Relaxed structures from a DFT study of interstitial H in amorphous In2O3 (in cells of 150 atoms)

They can include metastable forms and reference structures, such as a clean host or a free molecule. Learned potentials proposed many of the starting structures, and made any amorphous part.

A periodic cell (HIn60O90, charge +1), relaxed in HSE06:
151
Lattice="12.4864 0 0 0 12.4864 0 0 0 12.4864" pbc="T T T"
O 6.343 3.999 0.132
In 8.298 3.026 0.201
O 1.896 10.82 0.203
O 7.174 1.133 0.308
In 11.067 4.862 0.351
O 8.954 5.17 0.421
In 2.589 0.39 0.547
O 4.658 12.407 0.573
O 3.268 4.554 0.798
O 11.13 6.919 0.813
In 11.81 1.687 0.875
In 2.785 6.536 0.938
O 6.826 7.224 0.876
In 8.975 7.247 1.018
O 9.697 12.234 0.994
In 5.204 2.087 1.075
O 1.373 8.023 1.235
O 12.339 3.778 1.523
In 6.134 5.402 1.725
In 10.681 10.472 1.663
O 3.96 9.79 1.751
In 5.765 8.78 1.865
O 9.135 9.062 1.941
O 3.103 1.865 2.1
O 6.857 11.025 2.1
O 8.595 2.649 2.187
O 4.564 6.876 2.159
In 7.929 0.582 2.264
In 1.859 9.935 2.295
O 5.297 3.694 2.522
O 12.112 0.731 2.617
O 2.474 11.906 2.638
O 12.268 9.534 2.677
In 4.697 11.702 2.725
In 3.097 3.866 2.797
In 0.102 7.33 2.772
O 5.851 1.031 2.91
O 1.993 5.853 3.01
O 7.746 5.675 3.064
O 11.073 5.903 3.239
In 1.517 1.014 3.595
In 12.235 4.212 3.624
In 8.321 10.007 3.63
O 10.251 11.093 3.707
In 8.806 3.962 3.786
O 6.601 8.61 3.794
O 2.459 8.744 3.935
O 1.474 3.153 4.019
In 3.552 7.043 3.999
O 8.57 0.62 4.219
In 10.652 0.729 4.256
In 5.727 2.588 4.286
O 10.618 3.048 4.387
O 4.732 11.152 4.749
O 4.029 3.651 4.763
In 7.146 6.711 4.787
O 12.418 7.787 4.848
In 11.538 9.772 4.775
O 9.679 8.52 4.872
O 5.144 6.243 5.017
H 2.129 5.407 5.137
O 12.446 1.197 5.246
O 7.499 3.153 5.169
In 10.614 6.603 5.213
O 0.726 10.874 5.218
O 2.666 0.871 5.492
O 8.855 5.523 5.543
O 7.761 10.586 5.555
O 12.114 5.005 5.725
In 5.871 9.63 5.652
O 2.45 6.065 5.769
In 2.249 9.524 5.81
In 2.56 2.896 5.913
In 7.968 1.107 6.173
O 5.726 1.445 6.203
O 4.132 8.547 6.305
In 11.534 2.887 6.445
O 10.093 1.171 6.512
O 7.179 7.943 6.504
In 4.365 12.327 6.477
In 0.964 12.453 6.574
In 0.642 6.709 6.678
In 8.991 9.307 6.678
In 4.348 5.901 6.895
O 10.857 10.383 6.942
O 2.649 11.139 7.073
O 1.014 2.939 7.225
O 11.092 7.308 7.248
In 8.511 4.447 7.284
O 1.25 8.567 7.386
O 3.65 3.942 7.522
O 6.343 5.193 7.459
In 5.618 3.115 7.558
O 5.507 10.654 7.589
O 7.721 2.616 7.754
O 10.524 3.922 8.06
In 10.345 12.267 8.12
O 8.111 12.354 8.066
O 12.368 0.604 8.272
O 3.763 0.709 8.354
In 7.116 7.099 8.416
In 4.337 8.937 8.369
In 12.068 9.337 8.378
O 3.752 6.941 8.605
O 8.487 9.173 8.649
O 0.827 5.901 8.709
In 1.751 4.024 8.763
O 8.817 5.976 8.757
In 11.072 6.1 8.922
In 7.042 10.768 9.059
In 2.7 11.464 9.1
O 0.776 10.794 9.344
O 6.114 8.575 9.453
In 7.664 1.537 9.554
O 5.726 2.703 9.584
O 10.612 10.858 9.737
O 9.78 1.109 9.877
O 11.352 8.01 9.95
O 3.842 10.078 10.02
In 10.563 3.094 10.076
In 0.596 1.054 10.221
O 0.377 3.115 10.167
In 2.395 6.751 10.2
In 4.474 1.108 10.252
O 3.042 4.59 10.34
O 6.258 12.462 10.283
O 6.377 5.867 10.416
In 9.578 9.159 10.489
O 8.395 3.341 10.568
O 2.49 0.293 10.733
O 10.682 5.142 10.725
In 8.451 5.488 10.825
In 5.09 4.215 10.943
O 1.539 8.59 10.947
O 8.189 10.817 11.097
In 0.348 10.6 11.312
O 8.526 7.605 11.37
In 6.131 7.734 11.387
In 9.889 12.104 11.384
O 11.95 0.062 11.688
O 4.108 2.44 11.784
O 3.916 7.392 11.752
O 1.148 5.867 11.864
In 12.424 7.709 11.931
In 1.847 3.776 12.003
In 3.47 9.507 12.002
O 10.47 2.753 12.231
O 11.216 9.667 12.224
O 5.687 9.589 12.27
In 6.54 11.542 12.323
O 1.205 1.864 12.434

A periodic cell (HIn60O90, charge +1), relaxed in r2SCAN:
151
Lattice="12.4864 0 0 0 12.4864 0 0 0 12.4864" pbc="T T T"
O 1.854 10.879 0.136
In 8.263 3.047 0.209
O 7.208 1.111 0.301
O 6.242 3.91 0.32
In 11.072 4.869 0.344
O 8.947 5.147 0.422
In 2.584 0.398 0.507
O 4.653 12.395 0.568
O 3.287 4.624 0.66
In 11.765 1.642 0.871
In 2.738 6.608 0.92
O 11.111 6.927 0.888
O 6.735 7.168 0.922
O 9.75 12.325 1.014
In 5.187 2.103 1.115
In 8.88 7.153 1.195
O 1.318 8.095 1.213
O 12.418 3.784 1.497
O 3.919 9.794 1.727
In 10.671 10.516 1.671
In 6.054 5.382 1.874
In 5.675 8.706 1.923
O 9.144 9.065 1.928
O 3.04 1.878 2.045
O 6.88 11.079 2.143
O 8.499 2.732 2.223
O 4.453 6.852 2.23
In 7.949 0.608 2.271
In 1.843 9.944 2.3
O 12.14 0.739 2.629
In 2.949 3.898 2.57
O 2.485 11.915 2.609
In 12.462 7.357 2.704
O 12.249 9.588 2.697
In 4.696 11.684 2.72
O 5.047 3.779 2.789
O 5.828 1.064 2.883
O 1.821 5.823 2.9
O 7.819 5.812 3.021
O 10.952 5.868 3.283
In 1.544 1.038 3.582
In 12.293 4.285 3.617
In 8.325 9.984 3.618
O 10.229 11.177 3.718
In 8.903 4.075 3.779
O 6.632 8.59 3.796
O 2.458 8.71 3.931
O 1.597 3.216 4.012
In 3.39 6.895 4.077
O 8.569 0.862 4.212
In 10.668 0.792 4.272
In 5.881 2.544 4.351
O 10.678 3.074 4.384
O 4.613 10.946 4.707
O 12.436 7.796 4.802
In 11.601 9.863 4.785
In 7.109 6.533 4.93
O 9.747 8.656 4.876
O 5.095 6.11 4.981
O 7.362 3.697 5.126
O 0.029 1.279 5.228
O 0.809 10.977 5.213
O 2.811 0.781 5.346
In 10.642 6.697 5.254
H 3.341 1.648 5.404
O 4.196 2.895 5.517
O 7.775 10.781 5.542
O 8.952 5.608 5.619
In 5.908 9.549 5.619
O 12.246 4.976 5.726
O 2.554 5.938 5.83
In 2.362 9.605 5.766
In 2.382 3.835 5.87
O 5.985 1.06 6.003
In 8.009 0.56 6.208
O 7.3 8.09 6.418
O 4.182 8.482 6.357
In 4.495 12.184 6.441
O 10.126 1.043 6.5
In 11.551 2.898 6.471
In 1.052 0.117 6.584
In 0.778 6.724 6.617
In 9.027 9.462 6.673
In 4.426 6.04 7.011
O 10.932 10.413 6.962
O 2.698 11.23 7.094
O 1.108 2.89 7.196
In 8.278 4.369 7.21
O 11.214 7.366 7.253
O 1.357 8.602 7.33
O 6.467 5.584 7.385
In 5.195 2.659 7.478
O 7.501 2.489 7.609
O 5.575 10.608 7.576
O 3.627 4.16 7.717
O 10.464 3.88 8.027
O 4.026 0.883 8.212
O 8.223 12.178 8.158
In 10.458 12.245 8.187
O 12.422 0.684 8.299
In 12.117 9.236 8.338
In 7.312 7.27 8.372
In 4.367 8.971 8.425
O 0.82 5.912 8.691
O 3.773 7.028 8.744
O 8.586 9.125 8.664
In 1.75 4.019 8.804
O 8.858 5.933 8.752
In 11.062 6.063 8.87
In 2.675 11.476 9.101
In 7.054 10.707 9.164
O 0.758 10.785 9.267
In 7.628 1.598 9.489
O 6.178 8.627 9.496
O 5.681 2.76 9.574
O 10.651 10.864 9.834
O 9.764 1.138 9.85
O 11.347 7.984 9.961
O 3.931 10.209 10.05
In 10.517 3.124 10.065
O 0.319 3.189 10.189
In 2.341 6.771 10.212
In 0.576 1.128 10.269
In 4.528 1.11 10.272
O 6.3 12.466 10.284
O 2.972 4.619 10.417
O 2.518 0.382 10.607
O 8.351 3.357 10.567
O 6.34 5.816 10.554
In 9.607 9.141 10.583
O 10.682 5.16 10.731
In 8.443 5.523 10.817
O 1.508 8.639 10.923
In 5.023 4.219 11.01
In 0.27 10.611 11.241
O 8.196 10.787 11.156
O 8.494 7.606 11.444
In 6.122 7.714 11.42
In 9.825 12.165 11.388
O 11.913 0.078 11.686
O 4.082 2.4 11.823
O 3.879 7.447 11.768
O 1.056 5.909 11.895
In 12.372 7.738 11.933
In 1.715 3.828 12.005
In 3.459 9.556 12.001
O 10.45 2.765 12.245
O 5.693 9.578 12.316
O 11.197 9.652 12.255
O 1.173 1.854 12.386
In 6.543 11.528 12.365

A periodic cell (HIn60O90, charge +1), relaxed in HSE06:
151
Lattice="12.4864 0 0 0 12.4864 0 0 0 12.4864" pbc="T T T"
O 1.876 10.89 0.116
In 8.257 3.045 0.219
O 7.217 1.099 0.314
O 6.231 3.881 0.345
In 11.039 4.868 0.345
O 8.931 5.161 0.414
In 2.608 0.398 0.504
O 3.262 4.604 0.643
O 4.662 12.373 0.602
In 11.801 1.667 0.847
In 2.741 6.592 0.92
O 11.11 6.923 0.856
O 6.748 7.167 0.928
O 9.75 12.287 1.005
In 5.198 2.078 1.112
In 8.89 7.193 1.113
O 1.33 8.08 1.236
O 12.406 3.803 1.476
O 3.926 9.787 1.74
In 10.671 10.501 1.675
In 6.06 5.368 1.871
In 5.66 8.679 1.923
O 9.159 9.052 1.942
O 3.036 1.868 2.046
O 6.904 11.101 2.148
O 8.506 2.725 2.219
O 4.461 6.835 2.227
In 7.951 0.609 2.277
In 1.864 9.929 2.327
O 12.146 0.798 2.62
In 2.946 3.888 2.551
O 2.48 11.906 2.61
In 12.464 7.363 2.701
O 12.266 9.594 2.691
In 4.704 11.685 2.732
O 5.028 3.789 2.801
O 5.829 1.074 2.885
O 1.863 5.816 2.89
O 7.774 5.763 3.053
O 10.996 5.888 3.272
In 1.551 1.046 3.571
In 12.278 4.274 3.607
In 8.327 9.992 3.607
O 10.255 11.167 3.717
In 8.86 4.04 3.798
O 6.626 8.612 3.786
O 1.592 3.23 4.001
O 2.488 8.717 3.967
In 3.387 6.886 4.072
O 8.607 0.838 4.206
In 10.688 0.792 4.265
In 5.846 2.543 4.353
O 10.666 3.088 4.383
O 4.641 10.989 4.723
O 12.427 7.794 4.794
In 11.608 9.849 4.779
In 7.103 6.586 4.904
O 9.756 8.657 4.886
O 5.094 6.169 5.014
O 0.031 1.274 5.221
O 7.368 3.617 5.152
In 10.633 6.689 5.241
O 2.798 0.774 5.341
O 0.803 10.947 5.255
H 3.322 1.632 5.415
O 4.184 2.887 5.527
O 7.775 10.782 5.514
O 8.925 5.615 5.606
In 5.911 9.578 5.616
O 12.224 4.982 5.707
O 2.549 5.935 5.828
In 2.362 9.6 5.805
In 2.383 3.836 5.861
O 5.999 1.065 5.995
In 8.024 0.625 6.205
O 7.302 8.113 6.401
O 4.192 8.543 6.389
O 10.144 1.066 6.512
In 11.539 2.919 6.46
In 4.511 12.196 6.472
In 1.055 0.115 6.569
In 0.766 6.708 6.604
In 9.018 9.502 6.649
In 4.42 6.046 7.025
O 10.92 10.408 6.98
O 2.701 11.251 7.128
O 1.087 2.93 7.185
In 8.248 4.394 7.202
O 11.211 7.326 7.248
O 1.325 8.585 7.315
O 6.461 5.617 7.411
In 5.195 2.672 7.477
O 7.495 2.518 7.631
O 5.608 10.622 7.596
O 3.62 4.174 7.704
O 10.466 3.886 8.035
O 8.236 12.203 8.131
O 4.071 0.946 8.164
In 10.463 12.252 8.193
O 12.461 0.624 8.308
In 7.348 7.303 8.342
In 12.085 9.19 8.313
In 4.432 8.973 8.441
O 8.592 9.152 8.639
O 0.818 5.915 8.69
O 3.767 7.051 8.739
In 1.745 4.035 8.792
O 8.846 5.936 8.759
In 11.057 6.046 8.872
In 2.581 11.355 9.133
In 7.088 10.743 9.159
O 0.687 10.696 9.304
In 7.618 1.619 9.495
O 6.216 8.609 9.508
O 5.676 2.769 9.577
O 9.749 1.151 9.859
O 10.601 10.9 9.857
O 11.329 7.983 9.953
In 10.504 3.125 10.069
O 3.917 10.176 10.055
In 4.518 1.097 10.213
O 0.321 3.179 10.177
In 2.357 6.773 10.214
In 0.592 1.132 10.26
O 6.303 12.484 10.276
O 2.972 4.601 10.408
O 2.519 0.357 10.535
O 8.346 3.355 10.591
O 6.322 5.789 10.63
In 9.602 9.157 10.564
O 10.67 5.151 10.729
In 8.422 5.516 10.809
In 5.014 4.183 11.03
O 1.52 8.619 10.951
O 8.178 10.796 11.151
In 0.252 10.617 11.281
O 8.502 7.613 11.422
In 6.114 7.705 11.425
In 9.817 12.18 11.395
O 11.921 0.096 11.674
O 4.113 2.338 11.814
O 3.882 7.445 11.786
O 1.076 5.919 11.876
In 12.378 7.73 11.92
In 1.692 3.845 11.98
In 3.459 9.542 12.015
O 10.45 2.765 12.251
O 5.691 9.568 12.33
O 11.2 9.639 12.26
O 1.208 1.857 12.367
In 6.544 11.522 12.375

A periodic cell (HIn60O90, charge -1), relaxed in r2SCAN:
151
Lattice="12.4864 0 0 0 12.4864 0 0 0 12.4864" pbc="T T T"
O 1.766 10.855 0.059
In 8.316 3.14 0.301
O 6.18 3.89 0.325
In 11.274 4.893 0.301
O 9.051 5.16 0.445
O 4.673 0.059 0.474
In 2.528 0.343 0.541
O 3.31 4.624 0.728
In 2.702 6.59 0.906
O 11.15 6.938 0.921
O 6.713 7.147 0.923
In 11.77 1.707 1.013
O 9.564 11.976 1.053
In 4.984 2.252 1.154
O 1.334 8.108 1.156
In 8.896 7.099 1.251
O 12.428 3.741 1.645
O 3.883 9.807 1.622
In 10.706 10.39 1.687
In 6.003 5.383 1.903
In 5.61 8.689 1.865
O 2.991 1.941 2.03
O 9.152 8.98 2.009
O 6.811 11.128 2.045
In 7.987 0.652 2.186
H 10.223 1.657 2.183
O 8.021 2.897 2.335
O 4.394 6.856 2.258
In 1.847 9.953 2.274
O 12.431 0.459 2.516
In 2.852 3.972 2.648
O 2.597 11.914 2.576
In 12.455 7.347 2.692
O 12.289 9.544 2.724
In 4.761 11.729 2.666
O 5.85 1.135 2.774
O 4.973 3.815 2.858
O 1.735 5.87 2.916
O 7.782 5.839 3.025
O 10.849 5.862 3.324
In 1.624 1.004 3.641
In 8.331 10.053 3.58
In 12.308 4.346 3.709
O 6.588 8.685 3.73
O 10.281 11.129 3.716
In 8.957 4.168 3.791
O 2.432 8.716 3.898
In 10.721 0.802 3.978
O 8.616 0.745 4.147
O 1.602 3.214 4.094
In 3.391 6.92 4.163
In 6.046 2.587 4.32
O 10.681 3.094 4.365
O 4.524 11.088 4.669
In 7.168 6.815 4.84
O 12.412 7.779 4.795
In 11.588 9.853 4.833
O 5.198 6.259 4.971
O 9.68 8.703 4.992
O 12.422 1.244 5.152
O 0.798 11.015 5.193
O 7.729 3.335 5.271
In 10.598 6.739 5.302
O 7.663 10.828 5.387
O 2.74 1.054 5.493
O 8.843 5.698 5.625
In 5.842 9.69 5.56
O 4.719 3.467 5.684
In 2.337 9.679 5.726
O 12.097 5.025 5.763
O 2.6 5.695 5.765
O 6.014 1.078 5.929
In 2.64 3.207 5.937
In 8.073 0.697 6.194
O 4.118 8.617 6.201
In 11.463 2.87 6.419
In 4.391 12.339 6.4
In 0.871 6.615 6.54
O 7.187 8.203 6.45
In 1.003 0.197 6.581
O 10.135 1.106 6.611
In 8.918 9.717 6.725
In 4.473 5.645 6.875
O 10.973 10.391 7.004
O 2.632 11.318 7.121
O 0.984 2.822 7.183
In 8.305 4.299 7.196
O 11.294 7.323 7.254
O 1.41 8.536 7.262
In 5.385 2.645 7.539
O 6.473 5.405 7.492
O 5.511 10.658 7.554
O 7.55 2.365 7.792
O 3.527 3.919 7.829
O 8.376 11.742 7.843
O 10.438 3.873 8.037
O 4.123 1.007 8.172
In 10.458 12.225 8.239
In 7.305 7.217 8.31
In 4.403 8.886 8.275
In 12.129 9.087 8.265
O 12.462 0.53 8.41
O 3.877 6.9 8.525
O 0.845 5.911 8.669
O 8.867 5.923 8.741
O 8.618 9.018 8.667
In 1.663 3.99 8.764
In 11.065 6.035 8.841
In 7.014 10.686 9.116
In 2.533 11.289 9.132
O 6.167 8.593 9.435
O 0.672 10.543 9.352
O 5.668 2.811 9.689
O 9.618 1.143 9.836
In 7.529 1.724 9.793
In 2.477 6.753 10.043
O 11.335 7.965 9.96
O 3.871 10.04 9.967
O 10.579 10.962 10.002
In 10.482 3.123 10.08
O 6.229 0 10.22
In 4.428 1.14 10.244
O 0.307 3.187 10.187
In 0.54 1.143 10.346
O 2.95 4.702 10.414
O 2.477 0.309 10.538
O 6.387 5.835 10.573
In 9.593 9.155 10.569
O 8.363 3.46 10.659
O 10.701 5.178 10.705
In 8.507 5.59 10.832
O 1.603 8.43 10.88
In 5.006 4.309 11.016
O 8.08 10.752 11.064
In 0.022 10.737 11.262
In 6.165 7.739 11.394
O 8.504 7.635 11.498
In 9.6 12.282 11.491
O 11.756 0.185 11.75
O 3.926 2.488 11.766
O 3.931 7.341 11.752
In 12.409 7.695 11.888
In 3.365 9.443 11.931
In 1.834 3.756 11.992
O 0.87 5.703 12.087
O 10.507 2.835 12.241
O 11.201 9.526 12.28
O 5.642 9.574 12.264
In 6.502 11.529 12.305
O 1.163 1.825 12.387
O 7.653 1.036 12.472

A periodic cell (HIn60O90, charge -1), relaxed in HSE06:
151
Lattice="12.4864 0 0 0 12.4864 0 0 0 12.4864" pbc="T T T"
O 7.677 1.018 0.018
O 1.773 10.863 0.037
In 8.324 3.131 0.305
O 6.178 3.866 0.347
In 11.264 4.898 0.298
O 9.04 5.166 0.437
O 4.676 0.041 0.511
In 2.537 0.329 0.558
O 3.281 4.607 0.716
In 2.701 6.576 0.897
O 11.143 6.939 0.898
O 6.719 7.14 0.93
In 11.798 1.725 0.99
O 9.59 11.952 1.048
In 4.986 2.235 1.157
In 8.894 7.115 1.193
O 1.339 8.084 1.176
O 12.403 3.744 1.649
O 3.877 9.781 1.611
In 10.702 10.358 1.686
In 6.009 5.366 1.897
In 5.584 8.652 1.867
O 2.998 1.929 2.034
O 9.16 8.956 2.019
O 6.831 11.159 2.049
In 7.998 0.643 2.205
H 10.247 1.637 2.17
O 8.063 2.873 2.324
O 4.395 6.825 2.25
In 1.868 9.93 2.298
O 12.475 0.493 2.49
In 2.852 3.959 2.636
O 2.611 11.896 2.583
In 12.45 7.342 2.687
O 12.306 9.543 2.714
In 4.781 11.734 2.674
O 5.856 1.149 2.783
O 4.963 3.815 2.857
O 1.759 5.858 2.908
O 7.749 5.795 3.053
O 10.901 5.887 3.319
In 1.643 1.006 3.637
In 8.336 10.026 3.577
In 12.3 4.335 3.71
O 6.575 8.682 3.716
O 10.297 11.112 3.7
In 8.927 4.134 3.803
In 10.754 0.794 3.914
O 2.475 8.727 3.932
O 1.609 3.219 4.091
In 3.364 6.895 4.141
O 8.668 0.738 4.159
In 6.012 2.582 4.33
O 10.671 3.109 4.369
O 4.576 11.125 4.675
In 7.139 6.8 4.838
O 12.414 7.782 4.789
In 11.594 9.842 4.823
O 5.163 6.3 4.997
O 9.705 8.707 5.001
O 12.405 1.222 5.142
O 0.794 10.981 5.228
O 7.703 3.32 5.274
In 10.598 6.735 5.287
O 7.673 10.798 5.363
O 2.723 1.046 5.493
O 8.839 5.696 5.609
In 5.851 9.7 5.56
O 4.693 3.457 5.681
O 12.093 5.022 5.753
O 2.586 5.731 5.772
In 2.328 9.66 5.769
O 6.034 1.085 5.934
In 2.625 3.191 5.942
In 8.104 0.779 6.195
O 4.133 8.687 6.255
In 11.45 2.88 6.417
O 7.201 8.204 6.425
In 4.407 12.345 6.414
In 0.849 6.61 6.538
In 0.996 0.182 6.563
O 10.14 1.165 6.692
In 8.925 9.743 6.705
In 4.447 5.677 6.887
O 10.964 10.394 7.021
O 2.641 11.329 7.143
O 0.964 2.828 7.178
In 8.291 4.336 7.195
O 11.277 7.296 7.251
O 1.367 8.527 7.262
In 5.388 2.676 7.523
O 6.464 5.446 7.475
O 5.551 10.676 7.575
O 7.545 2.42 7.794
O 3.498 3.948 7.807
O 8.388 11.778 7.814
O 10.433 3.898 8.046
O 4.156 1.056 8.132
In 7.322 7.253 8.283
In 4.45 8.913 8.303
In 12.093 9.065 8.256
In 10.459 12.233 8.256
O 0.016 0.456 8.417
O 3.882 6.934 8.526
O 8.617 9.058 8.647
In 1.645 4.002 8.749
O 0.839 5.911 8.668
O 8.842 5.939 8.749
In 11.048 6.026 8.843
In 7.049 10.729 9.104
In 2.456 11.227 9.142
O 6.196 8.586 9.447
O 0.632 10.458 9.409
O 5.66 2.831 9.668
In 7.521 1.751 9.776
O 9.599 1.159 9.853
In 2.498 6.742 10.028
O 11.31 7.962 9.956
O 3.835 10.026 9.971
O 10.547 10.988 10.031
In 10.469 3.128 10.083
O 6.237 0.038 10.221
In 4.425 1.145 10.196
O 0.308 3.171 10.166
In 0.566 1.145 10.329
O 2.949 4.694 10.41
O 2.488 0.304 10.473
O 6.371 5.817 10.632
In 9.583 9.167 10.554
O 8.354 3.458 10.676
O 10.679 5.173 10.698
In 8.487 5.586 10.83
O 1.619 8.367 10.908
In 5.006 4.282 11.034
O 8.062 10.767 11.055
In 12.476 10.768 11.294
In 6.159 7.736 11.4
O 8.502 7.641 11.482
In 9.58 12.302 11.505
O 11.762 0.221 11.723
O 3.966 2.458 11.757
O 3.939 7.342 11.771
In 12.406 7.688 11.878
In 3.359 9.428 11.935
In 1.82 3.763 11.971
O 0.837 5.675 12.095
O 10.513 2.846 12.238
O 11.207 9.516 12.279
O 5.65 9.567 12.28
In 6.501 11.525 12.317
O 1.2 1.825 12.37

A periodic cell (HIn60O90, charge -1), relaxed in r2SCAN:
151
Lattice="12.4864 0 0 0 12.4864 0 0 0 12.4864" pbc="T T T"
O 1.757 10.85 0.046
In 8.326 3.152 0.293
O 6.185 3.781 0.403
In 11.226 4.915 0.39
O 4.658 0.072 0.544
In 2.503 0.322 0.513
O 9.025 5.204 0.516
O 3.276 4.621 0.664
In 2.639 6.578 0.865
O 11.122 6.992 0.942
In 11.758 1.669 0.952
O 6.697 7.064 1.005
O 9.816 12.361 1.12
In 4.876 2.244 1.204
O 1.321 8.123 1.163
In 8.909 7.244 1.269
O 3.88 9.846 1.628
O 12.447 3.705 1.654
In 10.763 10.57 1.702
O 9.106 9.273 1.798
In 5.826 5.318 1.882
In 5.538 8.633 1.858
O 2.863 1.888 2.007
O 6.836 11.28 1.972
In 7.999 0.619 2.248
O 8.691 2.63 2.22
O 4.306 6.843 2.234
In 1.859 9.931 2.31
In 2.634 3.925 2.533
O 12.218 0.615 2.612
O 2.527 11.912 2.591
In 12.435 7.352 2.693
O 12.289 9.568 2.724
In 4.777 11.786 2.675
O 5.935 1.292 2.804
O 4.702 3.782 2.846
O 1.669 5.857 2.904
H 8.521 6.979 3.14
O 10.887 5.81 3.316
O 7.124 4.857 3.448
In 8.38 9.96 3.584
In 1.571 0.989 3.668
In 12.304 4.323 3.737
O 6.553 8.694 3.665
O 10.32 11.117 3.766
In 8.995 3.977 3.873
O 2.438 8.687 3.922
O 1.575 3.196 4.131
O 8.651 0.68 4.196
In 3.334 6.852 4.15
In 10.716 0.712 4.263
In 6.056 2.862 4.32
O 10.761 2.992 4.379
O 4.57 11.103 4.642
In 7.195 6.715 4.672
O 12.404 7.748 4.792
In 11.634 9.829 4.847
O 5.17 6.409 5.01
O 9.731 8.707 4.97
O 0.016 1.21 5.229
O 0.833 11.015 5.206
In 10.564 6.716 5.282
O 7.642 10.76 5.327
O 7.886 3.068 5.439
O 2.797 1.073 5.486
In 5.848 9.624 5.52
O 8.857 5.582 5.573
O 4.778 3.613 5.75
In 2.347 9.665 5.748
O 12.071 5.005 5.793
O 2.582 5.67 5.788
O 5.978 1.187 5.939
In 2.698 3.222 5.926
In 8.057 0.916 6.228
O 4.119 8.661 6.248
O 7.255 8.13 6.348
In 4.456 12.345 6.387
In 11.528 2.892 6.468
In 0.843 6.605 6.542
In 1.103 0.197 6.628
O 10.19 1.128 6.578
In 8.916 9.757 6.682
In 4.505 5.664 6.876
O 10.972 10.41 6.987
O 2.698 11.31 7.126
O 1.041 2.836 7.191
In 8.333 4.284 7.268
O 11.258 7.312 7.253
O 1.371 8.527 7.25
O 6.502 5.387 7.528
O 5.567 10.646 7.543
In 5.406 2.662 7.588
O 8.385 11.798 7.785
O 7.555 2.366 7.938
O 3.56 3.925 7.857
O 10.458 3.892 8.064
O 4.119 1.014 8.168
In 7.353 7.245 8.237
In 12.093 9.091 8.248
In 10.457 12.247 8.228
In 4.47 8.893 8.295
O 12.472 0.548 8.393
O 3.893 6.915 8.523
O 8.626 9.07 8.639
O 0.837 5.933 8.681
In 1.692 4.025 8.753
O 8.874 5.949 8.787
In 11.063 6.051 8.875
In 7.057 10.72 9.088
In 2.562 11.251 9.136
O 0.681 10.545 9.303
O 6.218 8.56 9.447
O 9.668 1.178 9.814
O 5.662 2.797 9.757
In 7.523 1.707 9.948
In 2.481 6.796 10.015
O 11.311 7.996 9.974
O 3.886 10.007 9.992
O 10.581 10.978 9.984
In 10.492 3.151 10.103
In 4.404 1.136 10.232
O 0.327 3.204 10.17
O 6.157 12.416 10.225
In 0.554 1.149 10.31
O 2.93 4.741 10.418
O 2.474 0.276 10.536
In 9.576 9.191 10.58
O 8.393 3.506 10.674
O 6.365 5.785 10.704
O 10.706 5.204 10.756
In 8.504 5.622 10.886
O 1.575 8.438 10.889
In 4.966 4.278 11.072
O 8.116 10.787 11.082
In 0.032 10.723 11.213
In 6.16 7.717 11.417
O 8.485 7.674 11.537
In 9.618 12.335 11.492
O 11.792 0.172 11.709
O 3.879 2.464 11.774
O 3.91 7.359 11.759
In 1.758 3.773 11.934
In 12.376 7.722 11.902
In 3.35 9.444 11.952
O 0.817 5.716 12.139
O 7.735 1.044 12.218
O 10.539 2.844 12.265
O 5.659 9.548 12.299
O 11.201 9.595 12.302
In 6.487 11.532 12.281
O 1.147 1.822 12.353
